Within r2SCAN+rVV10, the (001) face of alpha-GeSe is found to have a surface energy of 0.35 J/m². Within r2SCAN, the (150) face of MnAuB (Cmcm) is found to have a surface energy of 1.31 J/m². Within r2SCAN+rVV10, the (20-21) face of Ba3AuI5 (P-6m2) is found to have a surface energy of 0.37 J/m². The (0001) face of Zr3Ta8C7 (P-3m1) was studied in PBEsol, where its surface energy equals 3.08 J/m².